| Formula | Space group | Functional | Result |
|---|---|---|---|
| GaV4Ge2Si | I4/mcm, No. 140 | DFT-r2SCAN | E_form -0.3 eV per atom |
| BP doped with beryllium (10^19 cm⁻³) and nitrogen (10^15.37 cm⁻³) and annealed at 600 °C following growth at 1100 °C in 10^−1 bar of hydrogen with anion share 0.5 | - | VASP (PBEsol with hybrid band edges) | log₁₀ of the hole density in cm⁻³ 18.76; acceptor energy level 0.0792 eV; dopant chemical potential relative to saturation 0.470 eV |
| olivine-type Ca2SiSe4 | - | DFT-r2SCAN | volume per atom 28 Å³ per atom |
| LiZnVO4 | P4122 | DFT-r2SCAN | E_form -2.3 eV per atom |